monoclinic Ba4ICl7 in Pm by PET-OMAD-S (machine-learned potential) => bulk modulus K 33 GPa
vacancy-ordered double perovskite cesium hexachlorostannate(1 1 0) surface, 11.0 Å slab by vdW-DF-cx (remark: doubtful: it includes the strain energy of another functional's geometry) => specific surface energy 0.23 J/m^2
trigonal PdTeSe in P3m1, S_Se defect (site 1 of 3), sublattice concentration 1/12 by optB88-vdW => D(E) averaged from about 0.4 eV below to about 0.4 eV above EF 0.474 states/eV per atom
SiGe in P21, Ga substituting for Si (site 7 of 8), 1 in 16 by r²SCAN => lattice constant a 11.10 Å, lattice constant b 5.560 Å, length of lattice vector c 11.12 Å, average of the 4 shortest interatomic distances from the doping site 2.416 Å, change in average atomic volume 0.439 %
monoclinic NbVO5 in Cm, Hf_Nb defect, sublattice concentration 1/4 by GGA-PBEsol (remark: doubtful) => substitution energy E_sub 0.28 eV
cubic KNaTaAsO6 in F-43m by r²SCAN => formation energy referenced to the R-3 phases of Na2TaAsO6 and K2TaAsO6 10.95 meV atom⁻¹
rhombohedral ZnAl3C3 in R3m, V_C (q = 0) defect (next to 3 Al and 3 Zn), 28-atom cell, chemical potentials of the pure elements by GGA-PBEsol => E_form -1.41 eV
orthorhombic HfSnS4(1 1 0) surface in Imma, 7.7 Å slab by vdW-DF => calculated smallest direct gap 0.932 eV
trigonal Al3NPAs(11-20) surface in P3m1, 7.3 Å slab by r²SCAN => ionization potential (IP) 5.51 eV
cubic Fe7Co in Im-3m by EAM (force field) => atomic volume 11.6 Å³ per atom
rhombohedral InAlN2 in R3m, Pb_Al defect, sublattice concentration 1/7 by HSEsol (remark: doubtful: the moment doesn't fit the electron count, so bands are partly filled on this k-mesh) => calculated width of the largest electronic gap close to EF 0.674 eV, calculated HOMO-LUMO gap 0.000 eV, total spin moment ms of the cell 0.750 μ_B, largest on-site spin moment 0.144 μ_B [expt.: Al0.5In0.5N (alloy, wurtzite, P63mc): optical gap = 2.56 eV (film, sputtered on sapphire, degenerate n-type 10^20-10^21 cm-3, Burstein-Moss shifted)]
trigonal SnGeO4 in P-3m1, H_i (q = 0) defect, 24-atom cell, chemical potentials of the pure elements by DFT-LDA (remark: doubtful: it includes the strain energy of another functional's geometry) => E_form -0.80 eV